Calculated properties

## hexagonal YCuPb (10-10) (P6$_3$mc), film thickness 15.8 Å
r2SCAN+rVV10 results
density of states within about 0.2 eV of the Fermi level: 0.361 states/eV per atom

## orthorhombic Sc$_5$ZrRu$_6$ (001) (Immm), film thickness 20.2 Å
PBEsol results
density of states within about 0.2 eV of the Fermi level: 0.800 states/eV per atom

## tetragonal Ir$_5$InGa$_4$ (110) (P4/mmm), film thickness 4.2 Å
r2SCAN results
work function: 4.79 eV

## AgPbSeF (P4/nmm), (100) surface, 6.1 Å film
HSE06 results
surface energy: 0.44 J/m2

## orthorhombic CrB$_4$ (Immm)
PET-OMat-S (machine-learned potential) results
shear modulus (Hill average): 247.3 GPa
Young's modulus (Hill average): 570.6 GPa
Poisson's ratio (Hill average): 0.154
longitudinal speed of sound in a polycrystal: 11.91 km/s
transverse speed of sound in a polycrystal: 7.617 km/s
elastic Debye temperature: 1277 K

## rhombohedral Sc$_4$Ru$_2$NiGa (R-3m), yttrium atom occupying a scandium lattice site (Y$_{Sc}$) (next to 3 Ga, 1 Ni, 4 Ru and 6 Sc), 1/16 substitution
r2SCAN results
substitution energy: 0.70 eV

## tetragonal Ta$_4$N$_5$ (100) (I4/m), film thickness 10.2 Å
PBEsol results
work function: 3.18 eV

## monoclinic Ga$_5$Al$_2$As$_5$Sb$_2$ (Cm), neutral arsenic vacancy (V$_{As}$) (site 4 of 5), relative to the pure elements, supercell of 42 atoms
r2SCAN results
remark: doubtful
formation energy: 3.52 eV

## tetragonal SrTa$_2$Nb$_2$O$_6$ (P4/mmm), neutral oxygen vacancy (V$_{O}$) (4-fold site), 33-atom simulation cell
r2SCAN results
density of states within about 0.4 eV of the Fermi level: 0.309 states/eV per atom

## tetragonal Y$_2$MnPt$_3$Al$_4$ (P-4m2), neutral manganese on the platinum site (Mn$_{Pt}$) (4-fold site), 30-atom simulation cell
HSE12s results
density of states within about 0.4 eV of the Fermi level: 0.479 states/eV per atom
spin polarisation near the Fermi level: 0.27 %
net spin moment of the cell: 16.22 μB
largest spin moment on one atom: 4.351 μB

## tetragonal LaAgSb$_2$ (100) (P4/nmm), film thickness 8.8 Å
PBEsol results
remark: doubtful
density of states within about 0.2 eV of the Fermi level: 0.366 states/eV per atom

## rhombohedral PdNi$_6$ (R-3m)
PBEsol results
magnetic moment: 0.59 μB/atom